{"compound": "cubic Pd2 Pu1", "space_group": "Fd-3m, no. 227", "method": "LDA", "net magnetization [μ_B/atom]": 1.76}
{"compound": "trigonal CoS2O6F2 (cobalt(II) fluorosulfate)", "space_group": "P-3, no. 147", "system": "nanosheet, layer number N = 1", "method": "HISS", "IP [eV]": 9.06}
{"compound": "MgTaIr2", "space_group": "P4/mmm", "system": "neutral Ta vacancy, 32-atom cell", "method": "OFR2", "mean density of states in a window of roughly ±0.4 eV centred on EF [states/eV per atom]": 0.423}
{"compound": "zinc-blende aluminium antimonide", "system": "substitutional Fe on the Al site, 1/27 substitution", "method": "HSE06", "lattice parameter a [Å]": 6.168, "mean dopant–neighbour distance over the 4 closest atoms [Å]": 2.654, "relative variation of the volume per atom [%]": -0.061}
{"compound": "Eu2O2S", "space_group": "P-3m1", "system": "(10-11) surface, 8.9 Å film", "method": "HISS", "remark": "doubtful", "computed electronic band gap [eV]": 1.06}
{"compound": "hexagonal Ga1 Mg2", "space_group": "P-62c, no. 190", "system": "substitutional Sn on the Mg site (13-fold site), 2.78% Sn-doped", "method": "HSE06", "mean density of states in a window of roughly ±0.4 eV centred on EF [states/eV per atom]": 0.291}
{"compound": "τ-manganese aluminum", "system": "substitutional Cr on the Al site, 1/16 substitution", "method": "PBEsol", "remark": "doubtful", "mean density of states in a window of roughly ±0.4 eV centred on EF [states/eV per atom]": 0.638, "spin polarisation near the Fermi level [%]": -40.91, "net spin magnetization integrated over the cell [μ_B]": 33.47, "maximum local spin moment [μ_B]": 2.243}
{"compound": "rhombohedral CsIF6 (cesium hexafluoroiodate(V))", "space_group": "R-3, no. 148", "system": "(11-20) facet, thickness t = 4.1 Å", "method": "r2SCAN+SOC", "conduction band minimum below the vacuum level [eV]": 3.58}
{"compound": "tetragonal Nb12 Ta1 Ti2", "space_group": "I4/m, no. 87", "method": "PBEsol", "volume per atom [A^3/atom]": 17.4}
{"compound": "hexagonal Sc1 Ti2 Zn6(10-10) surface", "space_group": "P6/mmm, no. 191", "system": "thickness t = 12.7 Å", "method": "r²SCAN", "mean nearest-neighbor separation [Å]": 2.598, "distance between the top and bottom atomic planes of the slab [Å]": 10.99, "shortest interatomic distance d_min [Å]": 2.410}
{"compound": "tetragonal H4 Pd1 Rb2", "space_group": "I4/mmm, no. 139", "method": "PET-OMAD-S (machine-learned potential)", "lowest Γ-point phonon frequency excluding acoustic modes (imaginary reported as negative) [1/cm]": 71.04}
{"compound": "CdSn2O2Br2", "space_group": "C2/m", "system": "sheet, 1 layer", "method": "HSE06", "computed electronic band gap [eV]": 3.35}
{"compound": "monoclinic La2 Ni1", "space_group": "C2/m, no. 12", "method": "HISS", "computed electronic band gap [eV]": 0.00}
{"compound": "tetragonal Mn3 Mo2 V1", "space_group": "P4/mmm, no. 123", "method": "r²SCAN", "remark": "doubtful", "net magnetization [μ_B/atom]": 0.53}
{"compound": "tetragonal Al2 Ni1 Rh1", "space_group": "P4/mmm, no. 123", "system": "substitutional Ge on the Al site (site 1 of 2), 1/12 substitution", "method": "HSE06", "remark": "doubtful: it includes the strain energy of another functional's geometry", "substitution energy E_sub [eV]": 1.51}
{"compound": "cubic F6 Os1 Rb2(111) surface", "space_group": "Fm-3m, no. 225", "system": "thickness t = 14.9 Å", "method": "HSE06", "remark": "doubtful", "computed electronic band gap [eV]": 2.13}
{"compound": "hexagonal Ba2 Cl6 Sr1", "space_group": "P-62m, no. 189", "method": "HSE06", "lattice parameter a [Å]": 8.044, "unit-cell parameter c [Å]": 4.508}
{"compound": "orthorhombic PbO2 (plumbic oxide)", "space_group": "Pnnm, no. 58", "system": "(100) facet, thickness t = 12.5 Å", "method": "PBEsol", "surface formation energy [J m⁻²]": 0.83}
{"compound": "rhombohedral N5 Nb1 Zr4", "space_group": "R-3m, no. 166", "system": "neutral interstitial C atom, 30-atom supercell", "method": "r2SCAN+SOC", "mean density of states in a window of roughly ±0.4 eV centred on EF [states/eV per atom]": 0.293}
{"compound": "rhombohedral As1 Cd1 I1 Sr1", "space_group": "R-3m, no. 166", "method": "r²SCAN", "me* [m_e]": 0.15}
{"compound": "monoclinic Ge3 S1 Se4 Sn2", "space_group": "Cm, no. 8", "system": "neutral Ge monovacancy (site 1 of 3), 30-atom supercell", "method": "HSE06", "computed energy separation between the highest filled and lowest empty states [eV]": 0.000}
{"compound": "monoclinic As2 S1 Sb4 Se2", "space_group": "C2/m, no. 12", "method": "SevenNet-l3i5 (machine-learned potential)", "remark": "doubtful: it relaxed to a cell whose proportions differ from the given one's by over 8%", "modulus of rigidity (Hill average) [GPa]": 8.07, "polycrystalline Young's modulus (Hill) [GPa]": 21.04, "maximum zone-centre vibrational frequency of the computational cell [1/cm]": 184.6, "ΔE_mix vs. C2/m Sb4As2Se3 and C2/m Sb4As2S3 [meV/atom]": 5.842, "Poisson's ratio (Hill)": 0.304, "polycrystalline P-wave velocity [km s⁻¹]": 2.334}
{"compound": "monoclinic Hf2 N3 Ti1", "space_group": "P21/m, no. 11", "system": "substitutional C on the N site (next to 5 Hf and 1 Ti), 1/12 substitution", "method": "HSE06", "remark": "doubtful: it includes the strain energy of another functional's geometry", "substitution energy E_sub [eV]": 1.13}
{"compound": "tetragonal Hf1 N4 Ti2 Zr1(110) surface", "space_group": "P4mm, no. 99", "system": "thickness t = 8.8 Å", "method": "HSE06", "mean density of states in a window of roughly ±0.2 eV centred on EF [states/eV per atom]": 0.310}